## InGaZnO4 (P2/m), vacancy of O next to interstitial H, with its cations ordered, on the O site with 3 In + 1 Zn neighbours at a mean 2.12 Å, net spin 1 μB at charge +2 and 0 μB at charge +1, in a metastable form at charge +1
r2SCAN meta-GGA results
remark: one charge is never the lowest (negative U); the pair isn't bound at some charges; such energies were too low in their lab check
vertical photoionization energy (electron release from charge +1): 1.68 eV
vertical emission energy if radiative (hole capture at charge +1): 0.11 eV

## a Si dangling bond (backed by three O) near the interface of SiO2 on Si(001) (model 2), 2.6 Å into the amorphous SiO2 from interface 1, total charge 0, reaction: Si-H → bare Si + H on a nearby anion
r2SCAN + harmonic transition-state theory results
remark: one path at one site in one model; the products have a lower arrangement; only H's modes are counted; no tunnelling; the same calculation in HSE06 missed its lab check
kinetic isotope effect on the reverse rate, hydrogen over deuterium (at 125 °C): 4.2
kinetic isotope effect on the reverse rate, hydrogen over deuterium (at 400 °C): 2.5

## Ga-doped tetragonal (P42/nmc) ZrO$_2$ with Ga on 6.25% of cation sites and compensating vacancies on 1.56% of O sites, clamped to the polar phase's (001) plane at -2% biaxial strain, in its own lowest orientation, one quasi-random Zr30Ga2O63 cell
r2SCAN+rVV10 results
mean Born effective charge of Ga: 3.33 e
mean Born effective charge of Zr: 5.41 e
mean Born effective charge of O: -2.68 e

## reaction Ru(CH2CHCHCH2)(PhEt)* + O* → Ru(CH2CHCHCH)(PhEt)* + OH* on Ru(0001), PhEt: ethylbenzene
harmonic transition-state theory on RPBE//rev-vdW-DF2 results
log10 of the forward rate constant in s⁻¹ (200 °C, per site at unit coverages): -5.1
log10 of the forward rate constant in s⁻¹ (300 °C, per site at unit coverages): -2.0
log10 of the forward rate constant in s⁻¹ (400 °C, per site at unit coverages): 0.2
log10 of the backward rate constant in s⁻¹ (300 °C, per site at unit coverages): -6.6